Computed values

According to RPBE ΔSCF on r²SCAN+rVV10 geometries, a surface Rh atom (bonded to 9 Rh, and to Cl of the adsorbate; level with the adsorbate-free surface's top heavy atom; one of 3 alike) beside the adsorbed product of the step HfCl4 → HfCl3* + Cl* on uncovered (111) face of rhodium (areal coverage of 1.01 per square nanometer) (remark: its lab check passed, but had no case like this; the product may have lower forms) has a Rh 3d5/2 BE (vs. E_F, one-point calibration to experiment) of 306.89 eV and a binding energy offset of the rhodium 3d5/2 photoemission peak from the substrate's own peak of -0.33 eV.

At the HSE06 hybrid DFT level, an O vacancy near the interface of Hf0.5Zr0.5O2/SiO2 on Si(001) (2.6 Å into the amorphous SiO2 from interface 3, the second interface of SiO2 with Hf0.5Zr0.5O2, at a site bonded to 1 Hf + 1 Si, Fermi level at the VBM of Si, against O2 molecules) (remark: one site in one model; not checked against measurements) shows a formation energy (q = +2) of 5.57 eV, a formation energy (q = +1) of 5.89 eV and a formation energy (q = 0) of 6.22 eV.

At the r²SCAN with half a core hole level, an O atom (neighbours Zn at 1.94 Å (which has 4 O), In at 2.16 Å (6 O), In at 2.17 Å (6 O), In at 2.23 Å (6 O)) in amorphous In-Ga-Zn-O (In:Ga:Zn = 5:1:3) (quenched sample no. 4, free of defects, convolved with a 1 eV broadening function, energies calibrated on the observed peak of ZnO) (remark: not checked against measurements; a learned potential made the glass) shows an O K-edge absorption cross section at the 1st of 3 peaks of 1.27 Mb, a cross section at the 2nd of 3 maxima in the O K-edge NEXAFS of 1.32 Mb and an O K-edge XANES intensity at the top of peak 3 of 3 (as a cross section) of 0.30 Mb.

At the HSE06 ΔSCF on r²SCAN+rVV10 geometries level, a surface C atom (bonded to 3 H and Si; 0.5 Å below the surface's top heavy atom; one of 4 alike) of low-cristobalite SiO2(101) with surface Si–CH3 species at an areal density of 4.9 nm⁻² (remark: its lab check passed, but had no case like this) shows a binding energy E_b of the carbon 1s level with respect to the vacuum level on a scale anchored to one measured peak of 289.22 eV.

According to PBEsol + Boltzmann transport with a constant mean free path, orthorhombic LiLaSn2 (No. 63) (after r2SCAN structural relaxation, unit cell with c < a < b) (remark: the same calculation in r2SCAN missed its lab check; so anisotropic that a polycrystal's value can lie far from the mean) has an ordinary Hall coefficient for B ∥ a and ω_cτ ≪ 1 at 295 K (R_H < 0 for electrons) of -23.6 ×10⁻¹⁰ m³/C, an ordinary R_H at 295 K (H ∥ b, low-field limit, negative if electron-like) of 2.14 ×10⁻¹⁰ m³/C, a low-field ordinary Hall coefficient R_H at 295 K for B ∥ c of -19.2 ×10⁻¹⁰ m³/C and an orientationally averaged weak-field ordinary Hall coefficient at 295 K of -13.5 ×10⁻¹⁰ m³/C.

At the HSE06-D3(BJ)//r²SCAN+rVV10 level, MoCl5 adsorbed on a full inhibitor layer of butyltrihydroxysilane (bound by Si(nBu)(OH)3 + OH* → SiC4H11O3* + H2O; 3.6 per nm²), less one molecule per cell, on amorphous Al2O3 with 7.2 OH per nm² (1.11 nm² cell) (remark: not checked against measurements; includes a rearrangement of the surface; one patch of a glass that a learned potential made; the reference layer relaxed to a lower form; the slab has a lower form) shows an E_ads of the molecule (negative = bound) of -1.39 eV.

According to RPBE//rev-vdW-DF2, the bond scission of adsorbed CH2NH that gives CH2N* and H* on tungsten (110) (remark: not checked against measurements) has an energy of reaction with all species adsorbed separately of -0.65 eV.

At the LDA on r²SCAN geometries level, the intrinsic stacking fault on (111) in InP (F-43m) (under 2% tensile biaxial strain in the plane) shows a fault-induced potential step ΔV (electron potential energy), crossing towards the cation face of 0.033 eV.

At the detailed balance with unit sticking on rev-vdW-DF2 level, CH3C(CH2)NH2 adsorbed on the Si-terminated NiSi2(111) surface (remark: this method missed its lab check on binding energies) shows a log10 k_des (s⁻¹) at 200 °C of 5.7, a log10 k_des (s⁻¹) at 300 °C of 7.7 and a log10 k_des (s⁻¹) at 400 °C of 9.0.

According to RPBE, a Ga dangling bond back-bonded to three N atoms near the Al2O3/Al0.25Ga0.75N(0001) interface (0.9 Å into the Al0.25Ga0.75N from interface 1, the Ga face, (0001), of Al0.25Ga0.75N against Al2O3, total charge 0, reaction: Ga-H + H2O → Ga-OH + H2) (remark: one path at one site in one model; the products have a lower arrangement; not checked against measurements) has an energy of the transition state relative to the final state of 0.77 eV and an energy of reaction (final minus initial state) of 0.14 eV.

At the DFT-LDA level, polar orthorhombic (Pca21) Hf0.5Zr0.5O2 with La on 3.12% of the cation sites and F on 1.56% of the anion sites (stress-free, one quasi-random Zr16Hf15LaO63F cell) (remark: not checked against measurements) shows a mean electronic dielectric constant of 5.29.

According to HSE06-D3(BJ)//r²SCAN+rVV10, the reaction Zn* + 2 F* + SiCl4(g) → Zn vacancy + ZnFCl(g) + SiFCl3(g) at a top Zn atom (originally bonded to 5 F) on ZnF2 (110) (1.65 nm² supercell) (remark: r2SCAN+rVV10 missed its lab check on which materials etch) has an overall reaction energy per atom removed of 2.42 eV.